Calculated properties

thermal atomic layer deposition of CoAl from CoCl2(tmeda), AlI3 and H2 (pulsed in that order) on CoAl(110) terminated by both Al and Co, doses: 10 Pa for 2 s then 100 Pa for 10 s then 100 Pa for 10 s, with 5 s purges, tmeda: tetramethylethylenediamine by a mean-field microkinetic model on rev-vdW-DF2 (worse than guessing on published processes) (remark: this model missed its lab check; the window may not be saturated; the model has no sink for the precursor's carbon, so any that stays limits growth; the precursor may go on decomposing, so the real window may end far lower; the film may be impure; by-products leave only because the model's crowding weakens their binding) -> minimum temperature of the ALD window, scanned from 50 to 400 °C 375 °C
thermal ALD cycle W(CH3)6/purge/O2/purge/NH3/purge for W growth on W(110), doses: 10 Pa for 2 s then 100 Pa for 10 s then 100 Pa for 10 s, with 5 s purges by a mean-field microkinetic model on rev-vdW-DF2 (worse than guessing on published processes) (remark: this model missed its lab check; the model has no sink for the precursor's carbon, so any that stays limits growth; saturation is unsure, as dense layers rebuild the surface; rests on which adsorbates are assumed to crowd each other; the precursor may go on decomposing, so the real window may end far lower; the film may be impure) -> minimum temperature of the ALD window, scanned from 50 to 400 °C 175 °C
thermal ALD of Ni on Ni(111) using Ni(Me-amd)2 followed by CH3CH2I and then H2, doses: 10 Pa for 2 s then 100 Pa for 10 s then 100 Pa for 10 s, with 5 s purges, Me-amd: N,N'-dimethylacetamidinate by a mean-field microkinetic model on r2SCAN+rVV10//rev-vdW-DF2 (worse than guessing on published processes) (remark: this model missed its lab check; the model has no sink for the precursor's carbon, so any that stays limits growth) -> minimum temperature of the ALD window, scanned from 50 to 400 °C 300 °C
two-step thermal ALD cycle Cu(hfac)(cod) → H2 depositing Cu on Cu(111), doses: 10 Pa for 2 s then 100 Pa for 10 s, with 5 s purges, cod: 1,5-cyclooctadiene, hfac: hexafluoroacetylacetonate by a mean-field microkinetic model on optB88-vdW//rev-vdW-DF2 (worse than guessing on published processes) (remark: this model missed its lab check; the precursor already loosens a ligand as it lands; the model has no sink for the precursor's carbon, so any that stays limits growth) -> minimum temperature of the ALD window, scanned from 50 to 400 °C 100 °C